| crystal | theory | remark | static relative permittivity of the film normal to the interface |
|---|---|---|---|
| ferroelectric orthorhombic HfO2(210)/hexagonal WC(11-20) junction | r2SCAN+rVV10 | this method missed its lab check | 19.6 |
| Fm-3m BaF2(111) on Fm-3m Ir(110) | r2SCAN+rVV10 | this method missed its lab check | 7.40 |
| rhombohedral LiTaO3(11-20)/cubic TiN(100) junction | r2SCAN+rVV10 | it rests on a soft mode; this method missed its lab check | 52.5 |
| cubic SrF2(110)/monolayer WSe2 junction | r2SCAN+rVV10 | this method missed its lab check | 6.40 |
| pyrochlore La2Zr2O7(110)/fluorite-type NiSi2(110) junction | r2SCAN+rVV10 | this method missed its lab check | 28.0 |
| cubic MgAl2O4(100)/cubic RuAl(100) junction | r2SCAN+rVV10 | this method missed its lab check | 7.96 |
| cubic C(100)/fcc Rh(100) junction | r2SCAN+rVV10 | this method missed its lab check | 5.88 |
| orthorhombic Si2N2O(010)/hexagonal Co(10-11) junction | r2SCAN+rVV10 | this method missed its lab check | 6.14 |
| triclinic HfZrO4(101)/fcc Pt(100) junction | r2SCAN+rVV10 | this method missed its lab check | 17.3 |